Formula & Symmetry & Method & Computed smallest direct band-gap energy E$_{g}$,dir [eV] & Computed band gap including spin-orbit coupling [eV] \\
\hline
As$_{2}$Ca$_{5}$OS & Cmc2$_{1}$ & HSE06 & 1.93 & 1.92 \\
BrCl (bromine(I) chloride) & Cmcm & HSE06 & 3.07 & 2.95 \\